Simulation summary

VGeS4 (#109) was studied in HSE12s (remark: doubtful: the cell and its end members may not have kept one structure), where its energy of mixing from VS2 and GeS2 in the P42/mnm structure equals -6.147 meV/atom.

Within HSE06, CdHgZn2S4 (#8) (+1.5% strain along [010], no Poisson relaxation) is found to have a theoretical band gap of 2.02 eV.

Within HSE06, RuCo2GeSi2 (#99) is found to have a volume of 11.7 Å³/atom.

Ti2InC (#194) (-2.25% strain along [0001], no Poisson relaxation) was studied in PBEsol, where its lowest optical phonon at the zone centre (negative if imaginary) equals 72.90 cm⁻¹.